Simulation summary

With scalar-relativistic PBE0, we obtain for an isolated neutral B–Co atom pair (lowest-energy state found, with respect to the isolated atoms) (remark: not checked against measurements) an interaction energy ΔE_int at 0.8 Å of 46.30 eV, an interaction energy ΔE_int at 0.9 Å of 25.04 eV, an interaction energy ΔE_int at 1 Å of 13.29 eV, an interaction energy ΔE_int at 1.1 Å of 6.566 eV, an interaction energy ΔE_int at 1.2 Å of 2.648 eV and an interaction energy ΔE_int at 1.3 Å of 0.176 eV.

Calculations on an isolated neutral N–Y atom pair (lowest-energy state found, with respect to the isolated atoms) with scalar-relativistic LDA (remark: not checked against measurements) yield an interaction energy ΔE_int at 0.15 Å of 9077.0 eV, an interaction energy ΔE_int at 0.2 Å of 5294.6 eV, an interaction energy ΔE_int at 0.25 Å of 3417.7 eV, an interaction energy ΔE_int at 0.3 Å of 2267.7 eV, an interaction energy ΔE_int at 0.35 Å of 1548.0 eV and an interaction energy ΔE_int at 0.4 Å of 1088.6 eV.

Calculations on an isolated neutral Mg–Fe atom pair (lowest-energy state found, with respect to the isolated atoms) with scalar-relativistic PBE0 (remark: not checked against measurements) yield an interaction energy ΔE_int at 1 Å of 56.74 eV, an interaction energy ΔE_int at 1.1 Å of 36.02 eV, an interaction energy ΔE_int at 1.2 Å of 23.54 eV, an interaction energy ΔE_int at 1.3 Å of 15.83 eV, an interaction energy ΔE_int at 1.4 Å of 10.97 eV and an interaction energy ΔE_int at 1.5 Å of 7.581 eV.

Calculations on an isolated neutral Ne–Tc atom pair (lowest-energy state found, with respect to the isolated atoms) with scalar-relativistic CCSD(T) (remark: not checked against measurements) yield an interaction energy ΔE_int at 2.2 Å of 0.822 eV, an interaction energy ΔE_int at 2.4 Å of 0.495 eV, an interaction energy ΔE_int at 2.6 Å of 0.305 eV and an interaction energy ΔE_int at 2.8 Å of 0.187 eV.

Calculations on an isolated pair of neutral Sb and Pb atoms (lowest electronic state found, relative to the separate atoms) with scalar-relativistic Hartree-Fock (remark: not checked against measurements; lacks spin-orbit coupling, which matters here) yield an interaction energy ΔE_int at 1.2 Å of 155.2 eV, an interaction energy ΔE_int at 1.3 Å of 101.6 eV, an interaction energy ΔE_int at 1.4 Å of 67.21 eV, an interaction energy ΔE_int at 1.5 Å of 44.85 eV, an interaction energy ΔE_int at 1.6 Å of 30.04 eV and an interaction energy ΔE_int at 1.8 Å of 13.33 eV.

Calculations on an isolated neutral Al–Mo atom pair (lowest-energy state found, with respect to the isolated atoms) with scalar-relativistic Hartree-Fock (remark: not checked against measurements) yield an interaction energy ΔE_int at 1.1 Å of 71.22 eV, an interaction energy ΔE_int at 1.2 Å of 47.00 eV, an interaction energy ΔE_int at 1.3 Å of 31.59 eV, an interaction energy ΔE_int at 1.4 Å of 21.64 eV, an interaction energy ΔE_int at 1.5 Å of 15.00 eV and an interaction energy ΔE_int at 1.6 Å of 10.61 eV.

Calculations on an isolated neutral He–Be atom pair (lowest-energy state found, with respect to the isolated atoms) with scalar-relativistic LDA (remark: not checked against measurements) yield an interaction energy ΔE_int at 1.2 Å of 2.363 eV, an interaction energy ΔE_int at 1.3 Å of 1.875 eV, an interaction energy ΔE_int at 1.4 Å of 1.514 eV, an interaction energy ΔE_int at 1.5 Å of 1.229 eV, an interaction energy ΔE_int at 1.6 Å of 0.994 eV and an interaction energy ΔE_int at 1.8 Å of 0.633 eV.

Calculations on an isolated neutral O–Mn atom pair (lowest-energy state found, with respect to the isolated atoms) with scalar-relativistic r2SCAN (remark: not checked against measurements) yield an interaction energy ΔE_int at 0.9 Å of 35.19 eV, an interaction energy ΔE_int at 1 Å of 19.33 eV, an interaction energy ΔE_int at 1.1 Å of 9.482 eV, an interaction energy ΔE_int at 1.2 Å of 2.906 eV, an interaction energy ΔE_int at 1.3 Å of -1.227 eV and an interaction energy ΔE_int at 1.4 Å of -3.495 eV.

Calculations on an isolated pair of neutral Ga and Mo atoms (lowest electronic state found, relative to the separate atoms) with scalar-relativistic MP2 (remark: not checked against measurements) yield an interaction energy ΔE_int at 0.45 Å of 2761.9 eV, an interaction energy ΔE_int at 0.5 Å of 2039.6 eV, an interaction energy ΔE_int at 0.6 Å of 1080.0 eV, an interaction energy ΔE_int at 0.7 Å of 598.9 eV, an interaction energy ΔE_int at 0.8 Å of 355.4 eV and an interaction energy ΔE_int at 0.9 Å of 221.6 eV.

Calculations on an isolated pair of neutral Sr and Hf atoms (lowest electronic state found, relative to the separate atoms) with scalar-relativistic PBE0 (remark: not checked against measurements; lacks spin-orbit coupling, which matters here) yield an interaction energy ΔE_int at 1.1 Å of 144.5 eV, an interaction energy ΔE_int at 1.2 Å of 95.66 eV, an interaction energy ΔE_int at 1.3 Å of 63.55 eV, an interaction energy ΔE_int at 1.4 Å of 42.65 eV, an interaction energy ΔE_int at 1.5 Å of 28.81 eV and an interaction energy ΔE_int at 1.6 Å of 19.53 eV.

Calculations on an isolated neutral Cr–Cu atom pair (lowest-energy state found, with respect to the isolated atoms) with scalar-relativistic r2SCAN (remark: not checked against measurements) yield an interaction energy ΔE_int at 2 Å of -0.923 eV and an interaction energy ΔE_int at 2.2 Å of -1.438 eV.

With scalar-relativistic ωB97M-V, we obtain for an isolated pair of neutral He and Mg atoms (lowest electronic state found, relative to the separate atoms) (remark: not checked against measurements) an interaction energy ΔE_int at 0.05 Å of 5044.0 eV, an interaction energy ΔE_int at 0.07 Å of 3250.6 eV, an interaction energy ΔE_int at 0.1 Å of 1968.0 eV, an interaction energy ΔE_int at 0.125 Å of 1397.0 eV, an interaction energy ΔE_int at 0.15 Å of 1032.9 eV and an interaction energy ΔE_int at 0.2 Å of 613.3 eV.

With scalar-relativistic LDA, we obtain for an isolated pair of neutral Rb and Te atoms (lowest electronic state found, relative to the separate atoms) (remark: not checked against measurements) an interaction energy ΔE_int at 1.3 Å of 77.14 eV, an interaction energy ΔE_int at 1.4 Å of 53.06 eV, an interaction energy ΔE_int at 1.5 Å of 36.45 eV, an interaction energy ΔE_int at 1.6 Å of 25.04 eV, an interaction energy ΔE_int at 1.8 Å of 11.70 eV and an interaction energy ΔE_int at 2 Å of 4.832 eV.

Calculations on an isolated neutral Be–Ba atom pair (lowest-energy state found, with respect to the isolated atoms) with scalar-relativistic PBE0 (remark: not checked against measurements) yield an interaction energy ΔE_int at 1.5 Å of 9.698 eV, an interaction energy ΔE_int at 1.6 Å of 7.009 eV, an interaction energy ΔE_int at 1.8 Å of 3.799 eV, an interaction energy ΔE_int at 2 Å of 1.976 eV, an interaction energy ΔE_int at 2.2 Å of 0.921 eV and an interaction energy ΔE_int at 2.4 Å of 0.381 eV.

With scalar-relativistic Hartree-Fock, we obtain for an isolated neutral Y–Sb atom pair (lowest-energy state found, with respect to the isolated atoms) (remark: not checked against measurements) an interaction energy ΔE_int at 0.7 Å of 1005.6 eV, an interaction energy ΔE_int at 0.8 Å of 605.1 eV, an interaction energy ΔE_int at 0.9 Å of 378.7 eV, an interaction energy ΔE_int at 1 Å of 248.1 eV, an interaction energy ΔE_int at 1.1 Å of 168.2 eV and an interaction energy ΔE_int at 1.2 Å of 116.3 eV.

With scalar-relativistic ωB97M-V, we obtain for an isolated pair of neutral C and Zr atoms (lowest electronic state found, relative to the separate atoms) (remark: not checked against measurements) an interaction energy ΔE_int at 1.5 Å of -3.574 eV.

Calculations on an isolated neutral V–Ga atom pair (lowest-energy state found, with respect to the isolated atoms) with scalar-relativistic PBE0 (remark: not checked against measurements) yield an interaction energy ΔE_int at 1.2 Å of 39.00 eV, an interaction energy ΔE_int at 1.3 Å of 25.50 eV, an interaction energy ΔE_int at 1.4 Å of 16.95 eV, an interaction energy ΔE_int at 1.5 Å of 11.04 eV, an interaction energy ΔE_int at 1.6 Å of 7.072 eV and an interaction energy ΔE_int at 1.8 Å of 2.185 eV.

Calculations on an isolated neutral Mo–La atom pair (lowest-energy state found, with respect to the isolated atoms) with scalar-relativistic MP2 (remark: not checked against measurements; less sure, as one determinant describes the pair poorly) yield an interaction energy ΔE_int at 0.9 Å of 407.0 eV and an interaction energy ΔE_int at 2.2 Å of -1.974 eV.

With scalar-relativistic MP2, we obtain for an isolated neutral Ru–Re atom pair (lowest-energy state found, with respect to the isolated atoms) (remark: not checked against measurements; lacks spin-orbit coupling, which matters here) an interaction energy ΔE_int at 1.2 Å of 80.32 eV, an interaction energy ΔE_int at 1.3 Å of 45.66 eV, an interaction energy ΔE_int at 1.4 Å of 24.25 eV and an interaction energy ΔE_int at 2 Å of -0.669 eV.

With scalar-relativistic MP2, we obtain for an isolated neutral Ti–As atom pair (lowest-energy state found, with respect to the isolated atoms) (remark: not checked against measurements) an interaction energy ΔE_int at 0.6 Å of 686.4 eV, an interaction energy ΔE_int at 0.7 Å of 414.3 eV, an interaction energy ΔE_int at 0.8 Å of 263.2 eV, an interaction energy ΔE_int at 0.9 Å of 168.6 eV, an interaction energy ΔE_int at 1 Å of 107.6 eV and an interaction energy ΔE_int at 1.1 Å of 68.42 eV.

Calculations on an isolated neutral Ru–I atom pair (lowest-energy state found, with respect to the isolated atoms) with scalar-relativistic ωB97M-V (remark: not checked against measurements) yield an interaction energy ΔE_int at 2.4 Å of -2.886 eV.

With scalar-relativistic ωB97M-V, we obtain for an isolated neutral Si–Os atom pair (lowest-energy state found, with respect to the isolated atoms) (remark: not checked against measurements; lacks spin-orbit coupling, which matters here) an interaction energy ΔE_int at 1.5 Å of 8.294 eV, an interaction energy ΔE_int at 1.6 Å of 3.302 eV, an interaction energy ΔE_int at 1.8 Å of -1.803 eV and an interaction energy ΔE_int at 2 Å of -3.888 eV.

Calculations on an isolated neutral Br–Xe atom pair (lowest-energy state found, with respect to the isolated atoms) with scalar-relativistic MP2 (remark: not checked against measurements) yield an interaction energy ΔE_int at 0.8 Å of 578.7 eV, an interaction energy ΔE_int at 0.9 Å of 365.4 eV, an interaction energy ΔE_int at 1 Å of 241.0 eV, an interaction energy ΔE_int at 1.1 Å of 164.3 eV, an interaction energy ΔE_int at 1.2 Å of 113.6 eV and an interaction energy ΔE_int at 1.3 Å of 78.96 eV.

With scalar-relativistic r2SCAN, we obtain for an isolated neutral Mn–Ir atom pair (lowest-energy state found, with respect to the isolated atoms) (remark: not checked against measurements; lacks spin-orbit coupling, which matters here) an interaction energy ΔE_int at 1 Å of 136.5 eV, an interaction energy ΔE_int at 1.1 Å of 81.01 eV, an interaction energy ΔE_int at 1.2 Å of 47.26 eV, an interaction energy ΔE_int at 1.3 Å of 26.91 eV, an interaction energy ΔE_int at 1.4 Å of 14.82 eV and an interaction energy ΔE_int at 1.5 Å of 7.734 eV.